[a fit to the RPA's screening (on r2SCAN's bands)] K₃As (space group P6₃/mmc, no. 194): inverse range of the screening = 1.02 Å⁻¹
[r2SCAN+rVV10] LiCs₂I₃ (space group Cmcm, no. 63): density = 4.16 g/cm³, energy above competing phases = 1 meV/atom, cohesive energy = 2.91 eV/atom
[r2SCAN] Sn₃Zn₃As₂P₄ (space group Cm, no. 8): net magnetic moment = 0.00 μB per atom
[r2SCAN] Ni₃Sr₂Sb₂O₁₂ (space group C2/m, no. 12): density = 5.19 g/cm³, energy above competing phases = 5 meV/atom, cohesive energy = 4.76 eV/atom
[PBE] PtTi₃B₄ (space group Pmmm, no. 47): formation energy = -1.00 eV per atom
[r2SCAN] ZrPbF₈ (space group P422, no. 89): formation energy = -2.98 eV per atom
[HSE06] TlCaI3 (space group Pnma): calculated band gap = 3.61 eV
[r2SCAN] Mn₃LiN (space group Pm-3m, no. 221): density = 4.93 g/cm³, energy above competing phases = 90 meV/atom, cohesive energy = 3.48 eV/atom, states at Fermi level = 0.47 per eV per atom